Calculated properties

- (101) surface of α-cristobalite SiO2 with a single-silanol density of 4.9 nm⁻², C atom (in C4H8O; bonded to 3 H and C) of reacted butanal (turned into C4H9O2 (with OH from the slab, on Si)), θ = 0.61 nm⁻²: HSE06 ΔSCF on r2SCAN+rVV10 geometries (remark: not checked against measurements; other products may be lower) core-level C 1s binding-energy shift (relative to C bonded to 3 H and C in gaseous butanal) -0.65 eV
- Al substituting for Co at the Σ3 (112)[1-10] symmetric tilt grain boundary in fluorite CoSi2, one solute atom per 1.04 nm²: DFT-r2SCAN (remark: not checked against measurements) segregation energy from a substitutional site in bulk CoSi2 (negative if bound) (most stable site) -0.59 eV
- Si(100)-(2×1) with the dangling bond of each dimer atom saturated by H, band of the antisymmetric C-H stretch of CH2 bonded to two C (mixed with the antisymmetric C-H stretch of CH2 bonded to C and Si; one mode per cell) at the reacting site after the step Si-H* + Si(nPr)(OMe)3 → Si-Si(nPr)(OMe)2* + MeOH, slab model with a cell area of 1.2 nm²: DFT-PBEsol (remark: not checked against measurements; the product may have lower forms) infrared intensity (per cell, field normal to the surface) 1.2 km/mol
- 4H-SiC in P63mc, Fe_i, 4H polytype, neutral charge state, 2 unpaired electrons, directionally averaged: r2SCAN + T-matrix and Boltzmann transport (remark: this method missed its lab check; leaves out scattering by the defect's spin or reorientation; rough, as an atom is too loosely held to be harmonic) threshold defect concentration (lowering the lattice thermal conductivity at 300 K by 10%) 1.7e+18 cm⁻³, threshold defect concentration (lowering the lattice thermal conductivity at 300 K by 50%) 3.5e+19 cm⁻³
- gas-phase dissociative ionization e⁻ + MoO(NMe2)2 → MoO(NMe2) + NMe2⁺ + 2 e⁻: r2SCAN-D4//ωB97X-D3(BJ) (remark: not checked against measurements; a ground state's spin is unsure; the ion is taken intact, though it has a lower isomer) thermochemical threshold energy at 0 K 11.65 eV
- pristine W(110), inhibitor layer of pinacolborane (bound by HBpin → BC6H12O2* + ½ H2), 1.48 nm² periodic slab model: r2SCAN+rVV10 (remark: this method missed its lab check on layers' densities and losses; its electronic state is in doubt; this form may be reached only by further steps) reaction energy per added molecule (from 2.7 to 3.4 per nm²) 3.26 eV
- the gas-phase dissociative electron attachment e⁻ + TeI → Te⁻ + I: r2SCAN-D4//ωB97X-D3(BJ) (remark: not checked against measurements) thermochemical threshold energy at 0 K -0.04 eV
- HfO2:(La,Nb) in the polar Pca2₁ phase, on 12.5% and 12.5% of cation sites respectively, stress-free, single Hf24La4Nb4O64 special quasirandom structure, collective polarization reversal through the Pbcm intermediate with oxygen crossing the cation planes: r2SCAN+rVV10 (remark: this method missed its lab check; real films switch at far lower fields) intrinsic coercive field from the path's steepest slope (forward) 14.1 MV/cm, intrinsic coercive field from the path's steepest slope (backward) 13.9 MV/cm
- Pt6Si5 in P21/m: rev-vdW-DF2 volume 15.5 Å³ per atom
- amorphous Ga-Zn mixed oxide with a molar Ga-to-Zn ratio of 1:2, O atom (bonded to 2 Ga and 1 Zn; 2.92 Å from the defect) at an O vacancy holding two H (charge 0; as two H on metals; the missing O was bonded to 2 Ga and 1 Zn; nearest metals Ga at 1.8 Å, Zn at 2.0 Å, Zn at 2.5 Å, Zn at 2.6 Å and Zn at 3.5 Å): LAK on r2SCAN geometries (remark: such values missed their lab check; a learned potential made the glass; includes a lasting rearrangement of the glass) quadrupole coupling C_Q of ¹⁷O 4.93 MHz
- α-Al2O3, Ni_i: DFT-HSE06 (remark: a lower state may be missing; less sure for a partly filled d or f shell; the host's gap may be too narrow; this method missed its lab check) transition level above valence band (+3/+2) 0.47 eV, transition level below conduction band (+3/+2) 7.64 eV, transition level above valence band (+2/+1) 4.51 eV, transition level below conduction band (+2/+1) 3.60 eV, transition level above valence band (+1/0) 6.19 eV, transition level below conduction band (+1/0) 1.92 eV
- Ti in place of one Mo atom 0.7 Å below the stepped Mo(321) surface: rev-vdW-DF2 height of Ti above the clean surface's top atoms -0.64 Å, displacement of Ti from the lattice site 0.10 Å, distance from Ti to the nearest Mo 2.69 Å, Bader charge of Ti 0.95 e, largest displacement of a host atom 0.05 Å
- gas-phase reaction Si(CH3)3(N(CH3)2) + Si(NH2)(OSiH3)3 → Si(CH3)3(NHSi(OSiH3)3) + HN(CH3)2, second reactant: a molecular model of an amino group on oxide; surface modeled: silicon oxynitride: ωB97M-V//ωB97X-D3(BJ) Eckart tunneling factor at the highest transition state (100 °C) 1, Eckart tunneling factor at the highest transition state (200 °C) 1, Eckart tunneling factor at the highest transition state (300 °C) 1, Eckart tunneling factor at the highest transition state (400 °C) 1
- ZnGaInO4 in P2/m, Hf_In-V_O complex, ordered cations, In site: 6 O, ⟨d⟩ = 2.19 Å, O site: 1 Ga + 3 In, ⟨d⟩ = 2.15 Å, M = 1 μB (q = +2) and 0 μB (q = +1), metastable state for q = +1: r2SCAN + one-dimensional multiphonon theory with HSE06 coupling (remark: one charge is never the lowest (negative U); the pair isn't bound at some charges; near or past the s-wave limit, so it only shows fast capture; such values missed their lab check badly, and real capture can be far faster) direct multiphonon capture cross-section at 300 K (electron capture at charge +2) 1.6e-13 cm²
- La5Ru2 in C2/c, r2SCAN structure, axes b < c < a: DFT-PBEsol product ρλ of resistivity and mean free path (constant mean free path, from the conductivity's mean over directions) 28.9 ×10⁻¹⁶ Ω m²
- the reaction (CH3)2NNH2* → N(CH3)2* + NH2* on Mo/N-terminated β-Mo2N(001): rev-vdW-DF2 N-N distance in the transition state (breaking bond) 1.78 Å, magnitude of the transition state's imaginary frequency (rigid slab) 513 cm-1, net Bader charge on the adsorbate in the transition state -0.17 e, zero-point correction to the forward barrier -0.09 eV
- MgO in Fm-3m, Zn on Mg's site, in its lowest form at each charge: DFT-HSE06 (remark: not checked against measurements) isotropic principal value of the elastic dipole (positive if it expands the crystal) (charge 0) 1.0 eV
- one Ar atom on free-standing pristine monolayer 1H-WS2: r2SCAN+rVV10 (remark: r2SCAN+rVV10 missed its lab check on the few such cases measured) energy relative to the free gas (at the transition state for passing through) 14.49 eV, adsorption energy (in its physisorption well, negative if bound) -0.093 eV, barrier to pass through the sheet from its physisorption well 14.58 eV
- Ge-doped tetragonal ZrO2 (P42/nmc) with 6.25% of the cation sites substituted, film constrained in plane to the (111) net of the polar phase, biaxially strained by +3%, own lowest-energy orientation, alloy modeled by one Zr30Ge2O64 SQS: DFT-r2SCAN (remark: the same calculation in r2SCAN+rVV10 missed its lab check; the tetragonal cell is distorted, and is tetragonal only on average) energy relative to the monoclinic film -4.6 meV per formula unit
- the reactant complex of the gas-phase reaction MoO2Br2 + Si(OH)(CH3)(OSiH3)2 → MoO2(OSi(CH3)(OSiH3)2)Br + HBr, singlet; second reactant: a molecular model of a silanol beside a methyl; surface modeled: a low-k organosilicate: r2SCAN-D4//ωB97X-D3(BJ) (remark: not checked against measurements) enthalpy at 298 K relative to the separated reactants -40.7 kJ/mol
- dissociative electron attachment to gas-phase SiFI3 yielding F⁻ and SiI3: PBE0-D3(BJ)//ωB97X-D3(BJ) (remark: not checked against measurements) thermochemical threshold energy at 0 K 2.65 eV
- scission of surface-bound CHCCHCHC into surface-bound CCHCHC and CH on Rh(111): harmonic transition-state theory on rev-vdW-DF2 (remark: this method missed its lab check on barriers) log10 of the forward rate constant in s⁻¹ (200 °C) 4.2, log10 of the forward rate constant in s⁻¹ (300 °C) 5.6, log10 of the forward rate constant in s⁻¹ (400 °C) 6.7, log10 of the backward rate constant in s⁻¹ (300 °C, per site at unit coverages) 2.0
- reaction Ti(N(CH3)2)2* → Ti(N(CH3)2)* + N(CH3)2* on Si/Ti-terminated C54-TiSi2(131) (axes a < b < c): rev-vdW-DF2 (remark: this method puts whole depositions too far uphill) reaction energy (each species adsorbed separately) 1.09 eV
- gas-phase dissociative ionization e⁻ + BH2(iPr) → BH2 + iPr⁺ + 2 e⁻: CCSD(T)//ωB97X-D3(BJ) (remark: not checked against measurements) thermochemical threshold energy at 0 K 11.59 eV
- SiCl3* → SiCl2* + Cl* on Co(0001): optB88-vdW//rev-vdW-DF2 (remark: not checked against measurements) reaction energy (each species adsorbed separately) -0.55 eV
- an O vacancy with added 2 H near the interface of orthorhombic Hf0.5Zr0.5O2(100) on amorphous SiO2, 0.3 Å into the orthorhombic Hf0.5Zr0.5O2 from interface 1: HISS (remark: one site in one model; includes a wider rearrangement of the stack; not checked against measurements) binding energy (positive if bound) relative to 2 free H atoms (charge +1 before and after) 4.96 eV
- monoclinic (P21/c) ZrO2 with Dy on 6.25% of the cation sites and compensating vacancies on 1.56% of the O sites, stress-free, one quasi-random Zr30Dy2O63 cell: DFT (LDA) (remark: not checked against measurements) mean optical permittivity 5.19
- C14 Be2Re, Fuchs–Sondheimer p = 0, no grain-boundary scattering, averaged over orientations: r2SCAN + a Boltzmann size-effect model (remark: not checked against measurements; its bulk resistivity comes from a calculation that missed its lab check) thin-film resistivity at 295 K (5 nm thick) 25.2 μΩ cm, thin-film resistivity at 295 K (10 nm thick) 20.2 μΩ cm, thin-film resistivity at 295 K (20 nm thick) 17.7 μΩ cm, thin-film resistivity at 295 K (50 nm thick) 16.2 μΩ cm
- anatase TiO2, (100) film at 0% biaxial strain, space group I41/amd: DFT-PBEsol (remark: not checked against measurements) lowest zone-center optical phonon (24-atom cell, no LO-TO splitting) 69 cm-1, highest zone-center optical phonon (24-atom cell, no LO-TO splitting) 807 cm-1
- 5-layer stack of MoS2 in AbA BcB CaC BcB AbA stacking, stacking sequence read from the bottom up, capital letters denote anions: optB86b-vdW (remark: not checked against measurements) mean electrostatic potential at layer 2's atoms minus layer 1's (from the bottom) -50.5 mV, mean electrostatic potential at layer 3's atoms minus layer 2's (from the bottom) -58.0 mV, mean electrostatic potential at layer 4's atoms minus layer 3's (from the bottom) 58.0 mV, mean electrostatic potential at layer 5's atoms minus layer 4's (from the bottom) 50.5 mV
- slab model of the tetragonal ZrO2 (101) surface (P42/nmc, free-standing, 4 cation layers), orientation given in the axes of a 3.6 × 3.6 × 5.2 Å cell, both faces clean: one-shot HSE06 on r2SCAN+rVV10 orbitals and geometries (remark: not checked against measurements; the k-mesh can miss a band edge) ionisation energy (mean of both faces) 7.89 eV, electron affinity (mean of both faces) 2.43 eV, calculated band gap (counting any surface states) 5.46 eV
- the gas-phase reaction ZnH(nPr) → ZnH2 + propene: transition-state theory on PBE0-D3(BJ) (remark: not checked against measurements) log10 of the high-pressure rate constant in s⁻¹ (200 °C) -6.3, log10 of the high-pressure rate constant in s⁻¹ (300 °C) -2.9, log10 of the high-pressure rate constant in s⁻¹ (400 °C) -0.5